DFT results

Task: estimate the r²SCAN result for tetragonal Li2AgAsS4 (space group I-42m, tetragonal).
Answer: B0 40 GPa

Q: What does HSE give for the neutral Se vacancy (next to 1 Pt and 2 Sn) in a sheet of TiSn2Pt2Se10 (relative to the pure elements, supercell of 30 atoms) (remark: doubtful: it includes the strain energy of another functional's geometry)?
A: The formation enthalpy is 1.95 eV.

Task: estimate the r²SCAN result for the (10-10) facet of rhombohedral Mg4Rh2PtAu (space group R-3m, rhombohedral) (slab thickness = 5.1 Å).
Answer: average nearest-neighbor distance 2.611 Å, slab thickness d between the centres of the outermost atoms 3.958 Å and min. internuclear distance 2.553 Å

Q: What does HSE give for a (110)-oriented film of Mg4ZnGa (about 12 Å thick, with aluminum in place of the outermost gallium)?
A: The theoretical electronic band gap is 0.00 eV.